Calculated properties

Compound & Symmetry & Theory & Result \\
\hline
rhombohedral Ni3TiSb2P6O24 & R3 & r²SCAN+U & volume dependence of the magnetic moment, ∂ln m/∂ln V -0.03; bulk modulus B 99.6 GPa \\
tetragonal AuCuSrP & P4/nmm & DFT-r2SCAN & imaginary part of the interband dielectric function at 3 eV 5.6; imaginary part of the interband dielectric function at 5 eV 6.5 \\
triclinic LiFeVP2O8F2 & P1 & r²SCAN+U & magnetic moment 0.00 Bohr magnetons per atom \\
ZrMoAl6 & P4/mmm & DFT-r2SCAN & smallest aluminum–aluminum separation d_min 2.73 Å; first-neighbor distance r(Mo–Al) 2.73 Å; first-neighbor distance r(Zr–Al) 2.73 Å \\
tetragonal InK3Br4 & I4/mmm & r²SCAN+rVV10 & electron effective mass in the ab plane 0.34 m_0; electron effective mass along [001] 2.3 m_0 \\
TiTa3 & P4/mmm & DFT-r2SCAN & per-atom electron population of the occupied Ti(3d) states 2.8; titanium 3d band centre (filled states only, Fermi level at zero) -1.29 eV; per-atom electron population of the occupied Ta(5d) states 4.1; tantalum 5d band centre (filled states only, Fermi level at zero) -1.68 eV \\
TlSe-type KInS2 & I4/mcm & r²SCAN shifted to the HSE06 gap & ordinary refractive index at 589 nm 2.20; real part of the refractive index for E ∥ c at 589 nm 2.40 \\
hexagonal Al9NiLa & P63/mmc & DFT-r2SCAN & lightness in the CIE L*a*b* color space 88; a* 0.00; CIELAB yellow-blue coordinate b* 3; colour coordinate C* (CIELAB) 3 \\
C8H6O2N2S4 & P-1 & r²SCAN+rVV10 & elastic tensor component C11 20.5 GPa; elastic tensor component C12 13.6 GPa; elastic tensor component C13 10.4 GPa; elastic tensor component C22 23.0 GPa; elastic tensor component C23 5.9 GPa; elastic tensor component C33 38.0 GPa \\
orthorhombic Co2La6Ge & Immm & DFT-r2SCAN & formation enthalpy -0.22 eV per atom \\
orthorhombic CdTlNa2F8 & Pmmm & DFT-r2SCAN & mean atoms-in-molecules (AIM) basin volume for Na 7.8 Å3; mean atoms-in-molecules (AIM) basin volume for Tl 14.1 Å3; mean atoms-in-molecules (AIM) basin volume for Cd 13.1 Å3; mean atoms-in-molecules (AIM) basin volume for F 13.8 Å3 \\
tetragonal NbLaBa2O6 & I4/m & DFT-r2SCAN & E above hull 0.0 meV/atom; cohesive energy 6.44 eV per atom; volumetric mass density 6.19 g/cm³ \\
hexagonal InPdZr & P-62m & DFT-r2SCAN & per-atom electron population of the occupied Zr(4d) states 2.9; zirconium 4d band centre (filled states only, Fermi level at zero) -2.29 eV; per-atom electron population of the occupied Pd(4d) states 9.2; palladium 4d band centre (filled states only, Fermi level at zero) -3.87 eV; per-atom electron population of the occupied In(5s) states 1.1; indium 5s band centre (filled states only, Fermi level at zero) -6.36 eV \\
monoclinic Ru2LaCaSi4 & Pm & DFT-r2SCAN & average Bader charge of Ca 1.38 e; average Bader charge of La 1.46 e; average Bader charge of Ru -1.23 e; average Bader charge of Si -0.10 e \\
trigonal Mn2YbSb2 & P-3m1 & r²SCAN+rVV10 & Sb quadrupolar coupling constant CQ (absolute value) 4.69 MHz; highest NQR transition frequency for Sb 1.41 MHz \\
orthorhombic PtHfSi2 & Cmcm & DFT-r2SCAN & ⟨ε2^inter⟩ (800–2500 nm) 37 \\
rhombohedral PtNi8La2Ca & R-3m & DFT-r2SCAN & total DOS at the Fermi energy calculated with SOC 0.58 per eV per atom; cohesive energy Ec including the spin-orbit interaction 4.61 eV per atom \\
monoclinic CuS2Cl & P21/c & r²SCAN+rVV10 & electron effective mass along b 0.86 m_0; effective electron mass at 25° to the [101] direction 2.0 m_0; effective electron mass at 2° to the [10−1] direction 5.4 m_0 \\
tetragonal CuRhTi2 & I4/mmm & DFT-r2SCAN & magnetic moment 0.09 Bohr magnetons per atom \\
tetragonal ZnIr3Fe2 & P4/mmm & DFT-r2SCAN & partial DOS of Fe 3d states at EF per eV and Fe atom 0.41; partial DOS of Ir 5d states at EF per eV and Ir atom 0.30; partial DOS of Zn 3d states at EF per eV and Zn atom 0.010 \\
tetragonal VAg2LiS4 & I-42m & DFT-r2SCAN & average Bader charge of Li 0.90 e; average Bader charge of Ag 0.48 e; average Bader charge of V 1.63 e; average Bader charge of S -0.87 e \\
cubic Ga2Fe3La5 & I213 & DFT-r2SCAN & formation enthalpy -0.07 eV per atom \\
orthorhombic Fe5LuP3 & Pnma & DFT-r2SCAN & DOS(EF) 0.46 per eV per atom \\
orthorhombic BiFe2Sc6 & Immm & DFT-r2SCAN & DOS(EF) 0.63 per eV per atom \\